CaScAs in I4/mmm | DFT-r2SCAN | calcium 3d density of states at the Fermi energy per eV per calcium atom: 0.36 | scandium 3d density of states at the Fermi energy per eV per scandium atom: 0.87 | arsenic 4s density of states at the Fermi energy per eV per arsenic atom: 0.005 | arsenic 4p density of states at the Fermi energy per eV per arsenic atom: 0.048
Nb2CoPt in P4/mmm | DFT-r2SCAN | niobium 4d density of states at the Fermi energy per eV per niobium atom: 0.97 | cobalt 3d density of states at the Fermi energy per eV per cobalt atom: 0.52 | platinum 5d density of states at the Fermi energy per eV per platinum atom: 0.29
RuCo2Mo in Pmm2 | DFT-r2SCAN | molybdenum 4d density of states at the Fermi energy per eV per molybdenum atom: 0.47 | cobalt 3d density of states at the Fermi energy per eV per cobalt atom: 0.71 | ruthenium 4d density of states at the Fermi energy per eV per ruthenium atom: 0.95
Ba2InAl4Ge3 in P-4m2 | DFT-r2SCAN | barium 5d density of states at the Fermi energy per eV per barium atom: 0.37 | indium 5s density of states at the Fermi energy per eV per indium atom: 0.086 | indium 5p density of states at the Fermi energy per eV per indium atom: 0.25 | aluminum 3p density of states at the Fermi energy per eV per aluminum atom: 0.27 | germanium 4s density of states at the Fermi energy per eV per germanium atom: 0.068 | germanium 4p density of states at the Fermi energy per eV per germanium atom: 0.17
Pd9VTa2 in P4/mmm | DFT-r2SCAN | tantalum 5d density of states at the Fermi energy per eV per tantalum atom: 0.61 | vanadium 3d density of states at the Fermi energy per eV per vanadium atom: 0.091 | palladium 4d density of states at the Fermi energy per eV per palladium atom: 0.068
Au3Ag2Pt2 in C2/m | DFT-r2SCAN | platinum 5d density of states at the Fermi energy per eV per platinum atom: 0.65 | silver 4d density of states at the Fermi energy per eV per silver atom: 0.046 | gold 5d density of states at the Fermi energy per eV per gold atom: 0.094
GaRh4Sr2Ge3 in P-4m2 | DFT-r2SCAN | strontium 4d density of states at the Fermi energy per eV per strontium atom: 0.33 | rhodium 4d density of states at the Fermi energy per eV per rhodium atom: 0.44 | gallium 4s density of states at the Fermi energy per eV per gallium atom: 0.073 | gallium 4p density of states at the Fermi energy per eV per gallium atom: 0.42 | germanium 4s density of states at the Fermi energy per eV per germanium atom: 0.051 | germanium 4p density of states at the Fermi energy per eV per germanium atom: 0.36
Pd6Ba2P3 in P-62m | DFT-r2SCAN | barium 5d density of states at the Fermi energy per eV per barium atom: 0.18 | palladium 4d density of states at the Fermi energy per eV per palladium atom: 0.19 | phosphorus 3p density of states at the Fermi energy per eV per phosphorus atom: 0.28
LaSr2Se3 in C2/m | r²SCAN+rVV10 | strontium 4d density of states at the Fermi energy per eV per strontium atom: 0.35 | lanthanum 5d density of states at the Fermi energy per eV per lanthanum atom: 1.04 | lanthanum 4f density of states at the Fermi energy per eV per lanthanum atom: 0.15 | selenium 4p density of states at the Fermi energy per eV per selenium atom: 0.047
Fe2GaAl in I4/mmm | DFT-r2SCAN | iron 3d density of states at the Fermi energy per eV per iron atom: 0.54 | gallium 4s density of states at the Fermi energy per eV per gallium atom: 0.010 | gallium 4p density of states at the Fermi energy per eV per gallium atom: 0.14 | aluminum 3p density of states at the Fermi energy per eV per aluminum atom: 0.14
Ru2W in C2/m | DFT-r2SCAN | tungsten 5d density of states at the Fermi energy per eV per tungsten atom: 0.61 | ruthenium 4d density of states at the Fermi energy per eV per ruthenium atom: 0.63
NpTl2KCl8 in P2/m | r²SCAN+rVV10 | thallium 6s density of states at the Fermi energy per eV per thallium atom: 0.18 | thallium 6p density of states at the Fermi energy per eV per thallium atom: 0.013 | neptunium 6d density of states at the Fermi energy per eV per neptunium atom: 0.016 | neptunium 5f density of states at the Fermi energy per eV per neptunium atom: 0.073 | chlorine 3p density of states at the Fermi energy per eV per chlorine atom: 0.068
La3IrAg in Pnma | DFT-r2SCAN | lanthanum 5d density of states at the Fermi energy per eV per lanthanum atom: 0.98 | lanthanum 4f density of states at the Fermi energy per eV per lanthanum atom: 0.095 | iridium 5d density of states at the Fermi energy per eV per iridium atom: 0.15 | silver 4d density of states at the Fermi energy per eV per silver atom: 0.045
Ga2CuRu in Cmme | DFT-r2SCAN | ruthenium 4d density of states at the Fermi energy per eV per ruthenium atom: 0.74 | copper 3d density of states at the Fermi energy per eV per copper atom: 0.070 | gallium 4s density of states at the Fermi energy per eV per gallium atom: 0.027 | gallium 4p density of states at the Fermi energy per eV per gallium atom: 0.14
Y6Te2S in C2/m | r²SCAN+rVV10 | yttrium 4d density of states at the Fermi energy per eV per yttrium atom: 0.96 | tellurium 5s density of states at the Fermi energy per eV per tellurium atom: 0.014 | tellurium 5p density of states at the Fermi energy per eV per tellurium atom: 0.075 | sulfur 3p density of states at the Fermi energy per eV per sulfur atom: 0.067
GaRuFeV in F-43m | DFT-r2SCAN | vanadium 3d density of states at the Fermi energy per eV per vanadium atom: 0.19 | iron 3d density of states at the Fermi energy per eV per iron atom: 0.084 | ruthenium 4d density of states at the Fermi energy per eV per ruthenium atom: 0.044 | gallium 4s density of states at the Fermi energy per eV per gallium atom: 0.00 | gallium 4p density of states at the Fermi energy per eV per gallium atom: 0.007